First-principles data

Formula & Space group & Method & Electron band mass [mₑ] \\
\hline
LaCaSbTe & No. 160 & r²SCAN+rVV10 & 0.32 \\